Compound; Symmetry; Functional; Result
Ta6RhAu; Pm-3; the bands' velocities (r2SCAN, with PBEsol's spin-orbit correction); r2SCAN plasma frequency 2.67 eV
Zr3ZnO; Cmcm; r2SCAN meta-GGA; "r2SCAN plasma frequency 3.47 eV; 300 K resistivity of 8-nm-wide square nanowires calculated with the r²SCAN functional 33.8 μΩ cm; phonon-limited resistivity at 77 K from the Ziman formula (r2SCAN) 8.37 μΩ cm; τ_Drude (300 K, r2SCAN) 7.4 fs; temperature coefficient of the phonon-limited resistivity at 300 K 0.367 % per K; resistivity anisotropy ρ_max/ρ_min (r2SCAN) 5.52"
Ta5As4; I4/m; the bands' velocities (r2SCAN, with PBEsol's spin-orbit correction); r2SCAN plasma frequency 2.32 eV
hexagonal Pd6BeSb2; P-62m; the bands' velocities (r2SCAN, with PBEsol's spin-orbit correction); r2SCAN plasma frequency 4.14 eV